{"compound": "ordered InSe0.5S0.5", "space_group": "P3m1, no. 156", "system": "tellurium-for-selenium substitution (Te_Se) (site 2 of 3), 1 in 9", "method": "DFT (LDA)", "remark": "doubtful: it includes the strain energy of another functional's geometry", "energy of substitution [eV]": 0.56}